DFT results

## PbFCl-type ZrOS, +1.5% (001) biaxial strain
DFT (LDA) results
calculated smallest direct gap: 0.747 eV

## cubic K3Bi [Fm-3m, #225]
DFT-PBEsol results
calculated smallest direct gap: 0.248 eV

## O1-NiO2 [P-3m1, #164], -1% (0001) biaxial strain
GW (G₀W₀@PBE) results
calculated smallest direct gap: 1.804 eV

## CsSi [I41/acd, #142]
HSE06@PBE results
calculated smallest direct gap: 1.631 eV

## Hf2TiS3Se3, 2D sheet, lattice fixed to that of Hf2ZrS3Se3
hybrid DFT (HSE06) results
calculated smallest direct gap: 1.254 eV

## WMoO6 [Amm2, #38]
DFT-PBE results
calculated smallest direct gap: 1.636 eV

## Cs5Cl3Br2 [Cmmm, #65], +2% axial strain in the [010] direction
PBE0@PBE results
calculated smallest direct gap: 6.769 eV

## TiWO5 [Pm, #6], (001)-plane biaxial strain: +2%, cell clamped out of plane
DFT-PBEsol results
calculated smallest direct gap: 1.591 eV

## zinc-blende InP [F-43m]
DFT-PBEsol results
calculated smallest direct gap: 0.376 eV
expt.: band gap = 1.35 eV (sphalerite, at Γ)

## Hf2TiSiO8 [I-4m2, #119], -2.4% axial strain in the [110] direction
HSE03 results
calculated smallest direct gap: 5.251 eV

## HfZrBr4Cl4 [P2, #3], -1.5% axial strain in the [100] direction
DFT-PBE results
calculated smallest direct gap: 2.987 eV

## ZrAsBr, 2D sheet, -1.2% in-plane uniaxial strain perpendicular to the shortest lattice vector
DFT (LDA) results
calculated smallest direct gap: 1.591 eV